DFT results

compound  case  theory  remark  result
In-Ga-O in the amorphous phase (In:Ga at. ratio 1:2)  O atom (bonded to 2 In and 1 Ga; 2.95 Å from the defect) at interstitial H (charge +1; as a hydroxyl; nearest metals Ga at 2.3 Å, Ga at 2.4 Å, In at 2.8 Å, Ga at 3.0 Å and Ga at 3.0 Å)  HSE06 on r2SCAN geometries  such values missed their lab check; a learned potential made the glass  ¹⁷O quadrupole coupling constant (C_Q) -4.57 MHz
Ga-Zn-O in the amorphous phase (Ga:Zn at. ratio 5:1)  O atom (bonded to 3 Ga at 1.84 to 1.99 Å) (the lower in coupling of 2 such), quenched structure 5, no defects  HSE06 on r2SCAN geometries  such values missed their lab check; a learned potential made the glass  ¹⁷O quadrupole coupling constant (C_Q) 3.95 MHz
amorphous In-Zn oxide (In:Zn = 2:1)  O atom (bonded to 4 In; 3.41 Å from the defect) at interstitial H (charge +1; as a hydroxyl; nearest metals Zn at 2.4 Å, In at 2.8 Å, In at 2.8 Å, In at 2.9 Å and In at 3.2 Å)  r2SCAN  such values missed their lab check; a learned potential made the glass  ¹⁷O quadrupole coupling constant (C_Q) 1.68 MHz; EFG asymmetry parameter η 0.61
a-In–Ga–Zn–O with cation ratio In:Ga:Zn = 1:2:1  O atom (bonded to 2 Ga and 1 Zn; 2.80 Å from the defect) at an O vacancy holding one H (charge +1; as H on metal; the missing O was bonded to 2 In, 1 Ga and 1 Zn; nearest metals Zn at 2.0 Å, In at 2.2 Å, In at 2.3 Å, Ga at 2.5 Å and In at 3.3 Å)  LAK on r2SCAN geometries  such values missed their lab check; a learned potential made the glass  ¹⁷O quadrupole coupling constant (C_Q) 6.00 MHz
Ga-Zn-O in the amorphous phase (Ga:Zn at. ratio 1:1)  O atom (bonded to 2 Ga and 2 Zn; 2.60 Å from the defect) at an O vacancy with one H 2.2 Å away (charge -1; as H on metal; the missing O was bonded to 1 Ga and 3 Zn; the metals nearest to the vacant site are Zn at 1.5 Å, Zn at 1.9 Å, Zn at 2.1 Å, Ga at 2.3 Å and Ga at 3.4 Å)  LAK on r2SCAN geometries  such values missed their lab check; a learned potential made the glass; the structure isn't a minimum in HSE06; metals trap two of the electrons  ¹⁷O quadrupole coupling constant (C_Q) -2.30 MHz
a-In–Ga–Zn–O with cation ratio In:Ga:Zn = 10:1:1  O atom (bonded to 2 In and 1 Ga; 3.17 Å from the defect) at interstitial H (charge -1; as a hydroxyl; nearest metals In at 2.4 Å, In at 2.7 Å, In at 2.8 Å, Ga at 2.9 Å and In at 3.4 Å)  LAK on r2SCAN geometries  such values missed their lab check; a learned potential made the glass; the structure isn't a minimum in HSE06; it may ionize in a larger cell; metals trap two of the electrons, and in HSE06 such forms are almost never as stable as charge +1; includes a lasting rearrangement of the glass  ¹⁷O quadrupole coupling constant (C_Q) 4.66 MHz
a-In–Ga–Zn–O with cation ratio In:Ga:Zn = 2:1:2  O atom (bonded to 1 Ga and 3 Zn; 3.14 Å from the defect) at an O vacancy holding one H (charge +1; as H on metal; the missing O was bonded to 1 Ga and 3 Zn; nearest metals Zn at 2.0 Å, Zn at 2.2 Å, Ga at 2.3 Å, Zn at 2.7 Å and Zn at 3.3 Å)  LAK on r2SCAN geometries  such values missed their lab check; a learned potential made the glass; the sign means little, as η is near 1  ¹⁷O quadrupole coupling constant (C_Q) -2.82 MHz
amorphous In-Ga oxide (In:Ga = 1:5)  O atom (bonded to 1 In and 2 Ga at 1.82 to 2.04 Å), defect-free, quenched sample 3  r2SCAN  such values missed their lab check; a learned potential made the glass  ¹⁷O quadrupole coupling constant (C_Q) 4.66 MHz; EFG asymmetry parameter η 0.53
a-In–Ga–Zn–O with cation ratio In:Ga:Zn = 5:1:3  O atom (bonded to 3 In and 1 Zn; to 4 In without the defect; 1.46 Å from the defect) at an O vacancy with one H 3.7 Å away (charge +1; as H on metal; the missing O was bonded to 3 In and 1 Zn; the metals nearest to the vacant site are Zn at 1.6 Å, In at 2.1 Å, In at 2.6 Å, Zn at 3.0 Å and In at 3.0 Å)  HSE06 on r2SCAN geometries  such values missed their lab check; a learned potential made the glass; the sign means little, as η is near 1  ¹⁷O quadrupole coupling constant (C_Q) 3.22 MHz
a-In–Ga–Zn–O with cation ratio In:Ga:Zn = 4:1:1  O atom (bonded to 2 In and 1 Zn at 1.93 to 2.12 Å), quenched structure 7, no defects  HSE06 on r2SCAN geometries  such values missed their lab check; a learned potential made the glass  ¹⁷O quadrupole coupling constant (C_Q) 3.89 MHz
In-Ga-O in the amorphous phase (In:Ga at. ratio 3:1)  O atom (bonded to 3 In; 2.73 Å from the defect) at an O vacancy holding one H (charge -1; as H on metal; the missing O was bonded to 3 In and 1 Ga; nearest metals Ga at 1.7 Å, In at 1.9 Å, In at 2.4 Å, In at 2.5 Å and In at 3.6 Å)  LAK on r2SCAN geometries  such values missed their lab check; a learned potential made the glass; it may ionize in a larger cell; metals trap two of the electrons, and in HSE06 such forms are almost never as stable as charge +1  ¹⁷O quadrupole coupling constant (C_Q) 3.67 MHz
Ga-Zn-O in the amorphous phase (Ga:Zn at. ratio 1:5)  O atom (bonded to 1 Ga and 2 Zn; 2.64 Å from the defect) at an O vacancy with one H 2.3 Å away (charge -1; as H on metal; the missing O was bonded to 2 Ga and 1 Zn; the metals nearest to the vacant site are Ga at 1.6 Å, Ga at 1.8 Å, Zn at 2.5 Å, Zn at 2.9 Å and Zn at 3.3 Å)  LAK on r2SCAN geometries  such values missed their lab check; a learned potential made the glass; metals trap two of the electrons, and in HSE06 such forms are almost never as stable as charge +1  ¹⁷O quadrupole coupling constant (C_Q) 4.62 MHz
a-In–Ga–Zn–O with cation ratio In:Ga:Zn = 3:1:1  O atom (bonded to 4 In; 2.66 Å from the defect) at an O vacancy holding two H (charge 0; as two H on metals; the missing O was bonded to 4 In; nearest metals In at 2.1 Å, In at 2.2 Å, In at 2.4 Å, In at 2.6 Å and In at 3.8 Å)  r2SCAN  such values missed their lab check; a learned potential made the glass; the structure isn't a minimum in HSE06  ¹⁷O quadrupole coupling constant (C_Q) 3.58 MHz; EFG asymmetry parameter η 0.79
In-Ga-O in the amorphous phase (In:Ga at. ratio 2:1)  O atom (bonded to 3 In; 3.14 Å from the defect) at an O vacancy (charge 0; the missing O was bonded to 2 In and 1 Ga; nearest metals In at 1.9 Å, In at 2.1 Å, Ga at 2.2 Å, In at 3.6 Å and In at 3.6 Å)  r2SCAN  such values missed their lab check; a learned potential made the glass; it may ionize in a larger cell  ¹⁷O quadrupole coupling constant (C_Q) 6.00 MHz; EFG asymmetry parameter η 0.52
a-In–Ga–Zn–O with cation ratio In:Ga:Zn = 2:3:1  O atom (bonded to 2 In and 2 Ga; 2.45 Å from the defect) at an O vacancy holding one H (charge -1; as H on metal; the missing O was bonded to 2 In and 2 Ga; nearest metals Ga at 1.8 Å, In at 2.4 Å, Ga at 2.5 Å, In at 3.1 Å and In at 3.3 Å)  r2SCAN  such values missed their lab check; a learned potential made the glass; it may ionize in a larger cell; metals trap two of the electrons, and in HSE06 such forms are almost never as stable as charge +1  ¹⁷O quadrupole coupling constant (C_Q) 3.94 MHz; EFG asymmetry parameter η 0.54
In-Zn-O in the amorphous phase (In:Zn at. ratio 1:2)  O atom (bonded to 2 In and 2 Zn; 2.99 Å from the defect) at an O vacancy with one H 2.5 Å away (charge -1; as H on metal; the missing O was bonded to 1 In and 3 Zn; the metals nearest to the vacant site are In at 1.6 Å, Zn at 1.8 Å, Zn at 1.8 Å, Zn at 2.1 Å and In at 3.4 Å)  LAK on r2SCAN geometries  such values missed their lab check; a learned potential made the glass; it may ionize in a larger cell; metals trap two of the electrons, and in HSE06 such forms are almost never as stable as charge +1  ¹⁷O quadrupole coupling constant (C_Q) -2.77 MHz